Computed values

Within ωB97X-D3(BJ), gaseous TiF (name: titanium monofluoride) is found to have a ZPE correction of 0.041 eV and a harmonic frequency ω_e of 659 cm-1.

gaseous PMe⁻ (doublet, anion of: methylphosphorus) was studied in ωB97X-D3(BJ), where its ZPE correction equals 0.946 eV, its smallest harmonic wavenumber equals 568 cm-1 and its max. harmonic vib. freq. equals 3048 cm-1.

gaseous InCl(OH2)⁺ (doublet, cation of: aquachloroindium) was studied in ωB97X-D3(BJ), where its ZPE correction equals 0.686 eV, its smallest harmonic wavenumber equals 83 cm-1 and its max. harmonic vib. freq. equals 3863 cm-1.

Within ωB97X-D3(BJ), gaseous MnCp2⁺ (triplet, cation of: bis(cyclopentadienyl)manganese) is found to have a ZPE correction of 4.647 eV.

Within ωB97X-D3(BJ), gaseous BeS (name: beryllium monosulfide) is found to have a ZPE correction of 0.065 eV and a harmonic frequency ω_e of 1042 cm-1.

gaseous GeH(NH2)⁺ (doublet, cation of: amidohydridogermanium) was studied in ωB97X-D3(BJ), where its ZPE correction equals 0.874 eV, its smallest harmonic wavenumber equals 432 cm-1 and its max. harmonic vib. freq. equals 3652 cm-1.

Within ωB97X-D3(BJ), gaseous VF4 (name: vanadium tetrafluoride) (remark: a structure keeps a stray imaginary mode) is found to have a ZPE correction of 0.244 eV and a max. harmonic vib. freq. of 824 cm-1.

gaseous MoH(CO)5 (name: pentacarbonylhydridomolybdenum) was studied in ωB97X-D3(BJ), where its ZPE correction equals 1.279 eV.